First-principles data

* clean monoclinic HfO₂(1̄11) surface, one impact of a neutral 25 eV Cl atom, incident along the normal, aimed at a point 0.1 Å from the highest Hf atom, on a line that passes 1.69 Å from O at the top and 0.10 Å from Hf 0.9 Å below the top, slab at 0 K: r²SCAN molecular dynamics (remark: one trajectory, not a mean) greatest depth of the Cl (below the host's highest atom, negative above it) -0.56 Å, closest approach of the projectile to any Hf atom 1.51 Å, closest approach of the projectile to any O atom 1.86 Å, greatest recoil energy of any of the slab's O atoms 1.90 eV, greatest recoil energy of any of the slab's Hf atoms 11.72 eV